First-principles data

ε-Al8Fe5 by r²SCAN -> volume 13.2 Å³/atom